* Mg<sub>2</sub>LaHgP<sub>3</sub> in #194: BEEF-vdW Hill shear modulus 27.18 GPa, VRH Young's modulus 70.65 GPa, c<sub>11</sub> 115.2 GPa, c<sub>12</sub> 47.77 GPa, c<sub>13</sub> 27.16 GPa, c<sub>33</sub> 99.98 GPa
* Na<sub>2</sub>SrGeBr<sub>6</sub> in #146: r2SCAN+rVV10+SOC (remark: doubtful) direction-averaged hole mass m<sub>h</sub> (harmonic mean) 2.469 m_e
* PdPb<sub>2</sub> in #140, on the lattice of PdIn2: DFT-HSE06 density of states N(E) averaged over approximately E<sub>F</sub> ± 0.2 eV 0.370 states/eV per atom
* ZrFe<sub>4</sub>Pd in #216: r2SCAN+rVV10 E<sub>f</sub> -0.17 eV atom⁻¹